4H-SiC, F dopant on a C site next to a Ga dopant on a Si site, 4H polytype, charge +1, spin 1/2, on the hexagonal site of Si and the quasi-cubic site of C, about C1 symmetry, nucleus: Si with 3 C at 1.85 to 1.86 Å, with the most spin; HSE (remark: this charge is never the stable one; the isotropic part lacks core polarization); smallest-magnitude principal value of the ²⁹Si hyperfine tensor -197 MHz; ²⁹Si hyperfine parameter A_2 (principal values ordered by magnitude) -198 MHz; largest-magnitude principal value of the ²⁹Si hyperfine tensor -364 MHz